Calculated properties

We ran r2SCAN on Ir (iridium) (Fm3̄m) (under a constant hydrostatic tension of 2 GPa, in tension along [100], other stresses relaxed, stress and strain counted from the hydrostatic state) and found that its transverse strain along [010] at 1% tensile strain is -0.3 %, its transverse strain along [010] at 2.5% tensile strain is -0.6 %, its transverse strain along [010] at 5% tensile strain is -1.2 %, its transverse strain along [010] at 7.5% tensile strain is -1.8 % and its transverse strain along [010] at 10% tensile strain is -2.3 %.

We ran r2SCAN on Al (aluminum) (Fm3̄m) (under a constant hydrostatic pressure of 4 GPa, in tension along [100], other stresses relaxed, stress and strain counted from the hydrostatic state) (remark: past the first instability in r2SCAN) and found that its transverse strain along [010] at 35% tensile strain is -4.8 %, its transverse strain along [010] at 37.5% tensile strain is -4.9 % and its transverse strain along [010] at 40% tensile strain is -5.1 %.

When RuAl (ruthenium aluminide) (Pm3̄m) (under a constant hydrostatic pressure of 8 GPa, in tension along [111], other stresses relaxed, stress and strain counted from the hydrostatic state) is calculated with r2SCAN (remark: run without spin, though a magnetic state lies lower at the highest stress), the transverse strain ε⊥ orthogonal to [11̄0] and the load under an applied tensile strain of 1% is -0.3 %, the transverse strain ε⊥ orthogonal to [11̄0] and the load under an applied tensile strain of 2.5% is -0.6 %, the transverse strain ε⊥ orthogonal to [11̄0] and the load under an applied tensile strain of 5% is -1.3 %, the transverse strain ε⊥ orthogonal to [11̄0] and the load under an applied tensile strain of 7.5% is -1.9 %, the transverse strain ε⊥ orthogonal to [11̄0] and the load under an applied tensile strain of 10% is -2.5 % and the transverse strain ε⊥ orthogonal to [11̄0] and the load under an applied tensile strain of 12.5% is -3.1 %.

We ran r2SCAN on an ordered alloy with Cd on 1 of 8 Al sites in AlN (P63mc) (wurtzite structure, neutral Al7CdN8 cell of symmetry P3m1, in tension along [0001], other stresses relaxed) and found that its transverse strain along [21̄1̄0] at 1% tensile strain is -0.3 %, its transverse strain along [21̄1̄0] at 2.5% tensile strain is -0.6 %, its transverse strain along [21̄1̄0] at 5% tensile strain is -1.1 %, its transverse strain along [21̄1̄0] at 7.5% tensile strain is -1.4 %, its transverse strain along [21̄1̄0] at 10% tensile strain is -1.7 % and its transverse strain along [21̄1̄0] at 12.5% tensile strain is -1.9 %.